According to r2SCAN, the point defect Zr_Hf[0] in hafnium zirconium nitride (HfZr3N2) (space group P-3m1) (36-atom cell) has a near-Fermi-level density of states (DOS, window half-width ≈ 0.4 eV) of 0.679 states/eV per atom.
At the BLYP level, Au6GeBi2 (space group P-3) shows a near-Fermi-level density of states (DOS, window half-width ≈ 0.4 eV) of 0.318 states/eV per atom.
According to r2SCAN, hafnium zirconium nitride (Hf4ZrN4) (space group I4/m) has a near-Fermi-level density of states (DOS, window half-width ≈ 0.4 eV) of 0.367 states/eV per atom.
At the TASK level, the point defect V_Ni[0] (next to 3 P) in La2Ni2AsP (space group P-6m2) (24-atom cell) shows a near-Fermi-level density of states (DOS, window half-width ≈ 0.4 eV) of 0.376 states/eV per atom.
At the HSE12 level, Pt4SSe6Te (space group P1) shows a near-Fermi-level density of states (DOS, window half-width ≈ 0.4 eV) of 0.103 states/eV per atom.
According to PBEsol, Ni substituting for Co (6-fold site) in Hf4Co7Ge6 (space group Im-3m) (1 in 14) has a near-Fermi-level density of states (DOS, window half-width ≈ 0.4 eV) of 0.543 states/eV per atom.
According to MS-PBEl, the point defect In_Pd (site 4 of 5) in Ta-Fe-Pd compound TaFePd14 (space group P4/mmm) (1 in 28) has a near-Fermi-level density of states (DOS, window half-width ≈ 0.4 eV) of 0.876 states/eV per atom, a near-EF spin polarization of -8.39 %, a cell spin magnetic moment of 8.419 μB and a highest spin moment of any atom of 3.434 μB.
According to HSE06, the point defect Pt_Cu[0] in Pt-Cu-Al compound Pt2CuAl (space group I4/mmm) (32-atom cell) has a near-Fermi-level density of states (DOS, window half-width ≈ 0.4 eV) of 0.206 states/eV per atom.
At the WC level, the point defect v_V[0] (5-fold site) in vanadium carbide (V4C3) (space group Cmmm) (28-atom cell) shows a near-Fermi-level density of states (DOS, window half-width ≈ 0.4 eV) of 0.553 states/eV per atom.
According to PBEsol, CuAgCr2Sn2Se8 (space group Imm2) has a near-Fermi-level density of states (DOS, window half-width ≈ 0.4 eV) of 0.309 states/eV per atom, a near-EF spin polarization of 20.09 %, a highest spin moment of any atom of 2.652 μB and a mixing energy relative to CuCrSnSe4 and AgCrSnSe4 in the Imma structure of 5.695 meV per atom.
At the EV93 level, the Fe-Co-Pt-Ni compound Fe2Co3PtNi2 (space group Cmmm) shows a near-Fermi-level density of states (DOS, window half-width ≈ 0.4 eV) of 0.808 states/eV per atom, a near-EF spin polarization of -59.54 % and a highest spin moment of any atom of 2.866 μB.
According to rev-vdW-DF2, Ta4NiAl (space group P4/mcc) has a near-Fermi-level density of states (DOS, window half-width ≈ 0.4 eV) of 0.763 states/eV per atom.